Q: What does RPBE//rev-vdW-DF2 give for the reaction CH3C(O)CHC(CH2)O* → CH2C(O)CHC(CH2)O* + H* on Mo(111) (remark: not checked against measurements)?
A: The reaction energy for separately adsorbed reactants and products is -0.35 eV.